r2SCAN meta-GGA run on ordered MgTe0.25Se0.5S0.25 (space group I-42m, no. 121) finished: compression modulus = 48 GPa
r²SCAN+U run on RbCoCrF6 (space group C2/m, no. 12) finished: compression modulus = 51 GPa
r2SCAN meta-GGA run on Ni3CdGe2 (space group P6/mmm, no. 191) finished: compression modulus = 142 GPa
r²SCAN+rVV10 run on Ag3AlF6 (space group C2/m) finished: compression modulus = 82 GPa
r2SCAN meta-GGA run on Ag3Sb (space group Pmmn, no. 59) finished: compression modulus = 84 GPa
r2SCAN meta-GGA run on Y3IrGe3 (space group C2/m, no. 12) finished: compression modulus = 100 GPa
r2SCAN meta-GGA run on Ba3N2 (space group R-3c, no. 167) finished: compression modulus = 44 GPa
r2SCAN meta-GGA run on Hf5BN4 (space group I4/m, no. 87) finished: compression modulus = 255 GPa
r2SCAN meta-GGA run on ThNi2Al (space group P63/mmc) finished: compression modulus = 119 GPa
r2SCAN meta-GGA run on BeZnSi2P4 (space group I-42m, no. 121) finished: compression modulus = 98 GPa
r2SCAN meta-GGA run on Zr5Sn3O (space group P63/mcm) finished: compression modulus = 130 GPa
r²SCAN+rVV10 run on Cd5OS4 (space group P2_1, no. 4) finished: compression modulus = 70 GPa
r2SCAN meta-GGA run on LaIrO3 (space group Pnma) finished: compression modulus = 202 GPa
r2SCAN meta-GGA run on HfTiN (space group Cmmm, no. 65) finished: compression modulus = 208 GPa
r²SCAN+rVV10 run on orthorhombic BiSbSe3 finished: compression modulus = 30 GPa
r²SCAN+rVV10 run on K2ZnTe2 (space group Ibam, no. 72) finished: compression modulus = 21 GPa